Ru thermal ALD process Ru(CO)5/1,3-cyclohexadiene on Ru(0001), doses: 10 Pa for 2 s then 100 Pa for 10 s, with 5 s purges, chd: 1,3-cyclohexadiene by a mean-field microkinetic model on r²SCAN+rVV10//rev-vdW-DF2 (worse than guessing on published processes) (remark: this model missed its lab check; the model has no sink for the precursor's carbon, so any that stays limits growth; no growth of Ru, with solid C favoured; that may be false, as this functional puts deposition too far uphill; a gap in growth may be false, as a full layer can jam in the model) => net Ru growth per cycle (400 °C) 0.00 atoms/nm²